Simulation summary

OsSi [Pm-3m], neutral Si vacancy, 32-atom cell, Si-rich by PET-OMAD-S (machine-learned potential) => E$_f$ 1.74 eV
tetragonal CsSrTeF [P4/nmm, tetragonal] by HSE06 => atomic volume 32.0 A^3/atom
orthorhombic Ba$_2$CaF$_6$ [Immm, orthorhombic] by HSE06 => calculated widest band gap in the vicinity of the Fermi level 8.657 eV, calculated ε(lowest unoccupied) − ε(highest occupied) 8.657 eV
monoclinic Mo$_4$SSe$_4$Te$_3$ [Cm, monoclinic], neutral antisite S on the Mo sublattice (next to 2 Se and 4 Te), 24-atom simulation cell, with respect to the elemental phases by LDA (remark: doubtful: it includes the strain energy of another functional's geometry) => E$_f$ 3.20 eV
monoclinic CrRhPt$_4$ [Cm, monoclinic] by PBEsol => ρ 18.14 g/cm³, ⟨d$_{NN}$⟩ 2.635 Å, lattice parameter a 10.27 Å, unit cell dimension b 2.713 Å, lattice parameter c 6.384 Å, β angle of the conventional unit cell 105.8 °
Zr4AlN2 [Cmcm] by r2SCAN => lattice parameter a 3.371 Å, unit cell dimension b 11.25 Å, lattice parameter c 11.70 Å
NbPtS2Se2 [Pm] by PET-OMat-S (machine-learned potential) (remark: doubtful: it includes the strain energy of another functional's geometry) => formation energy -0.55 eV atom⁻¹
La3VAlS7 [P63], neutral La vacancy, 24-atom cell by r2SCAN+rVV10 (remark: not the ground state) => cell spin magnetic moment 3 μB, largest on-site spin moment 1.576 μB
rhombohedral nickel (Ni) [R-3m, rhombohedral], (10-11) face, thickness t = 10.5 Å by HSE06 => density of states within about 0.2 eV of the Fermi energy 0.276 states/eV per atom, electron spin polarization in an energy window around E$_F$ -27.29 %, largest on-site spin moment 1.136 μB
tetragonal Pd$_{12}$Zn$_3$Bi [P4/mmm, tetragonal], Mg on the Zn site (site 2 of 2), sublattice concentration 1/6 by r2SCAN => lattice parameter a 3.987 Å, lattice parameter c 15.38 Å, ⟨d$_{NN}$⟩ (dopant site, 12-fold coordination) 2.784 Å, atomic volume change ΔΩ/Ω$_0$ 0.516 %
YbAgO2 [R-3m] by PBEsol => density of states within about 0.4 eV of the Fermi energy 2.905 states/eV per atom
ZnPS$_3$, neutral vacancy on the P sublattice in a sheet, simulation box of 30 atoms by r2SCAN+D3(BJ)-ATM (remark: doubtful) => CBM depth below vacuum 4.72 eV
RbVBr3, (10-10) film, about 13 Å thick by BEEF-vdW => IP 3.15 eV
trigonal GaAl$_2$N$_3$ [P31m, trigonal], neutral vacancy on the N sublattice (next to 4 Al), 36-atom simulation cell, with respect to the elemental phases by SevenNet-l3i5 (machine-learned potential) => E$_f$ 6.47 eV
(110)-oriented orthorhombic Bi$_3$InTe$_6$ surface [Cmc2$_1$, orthorhombic], thickness t = 9.6 Å by HSE06 => IP 5.79 eV
AuAg4In [P3m1], (11-20) surface, 7.4 Å film by PET-OMat-S (machine-learned potential) => surface energy per unit area 0.61 J m⁻²
cubic Cu$_3$NiTe$_4$ [P-43m, cubic], Br on the Te site, sublattice concentration 1/16 by SG4 => density of states within about 0.4 eV of the Fermi energy 0.625 states/eV per atom
FeGa3 [P42/mnm], Ru substituting for Fe, 1 in 8 by optB88-vdW => calculated widest band gap in the vicinity of the Fermi level 0.345 eV, calculated ε(lowest unoccupied) − ε(highest occupied) 0.345 eV
monoclinic La$_2$BiO$_5$ [C2, monoclinic], neutral vacancy on the La sublattice (site 3 of 4), simulation box of 32 atoms by LDA => cell spin magnetic moment 1 μB, largest on-site spin moment 0.511 μB
orthorhombic aluminum trihydride (AlH$_3$) [Cmcm, orthorhombic], Zn on the Al site (site 1 of 2), sublattice concentration 1/18 by r2SCAN => lattice parameter a 6.467 Å, unit cell dimension b 11.07 Å, lattice parameter c 6.574 Å, ⟨d$_{NN}$⟩ (dopant site, 6-fold coordination) 1.715 Å, atomic volume change ΔΩ/Ω$_0$ 0.528 %
Ta6Cr5Mn [Immm], (001) surface, 6.5 Å film by PBEsol => work function Φ 4.80 eV
tetragonal Zr$_2$Zn$_3$ [P4/mbm, tetragonal] by LDA => density of states within about 0.4 eV of the Fermi energy 0.523 states/eV per atom
MgAgBi [F-43m], (110) surface, 21.1 Å film by r2SCAN => density of states within about 0.2 eV of the Fermi energy 0.148 states/eV per atom
cubic CaLaAuSn [F-43m, cubic] by r2SCAN => lattice parameter a 7.636 Å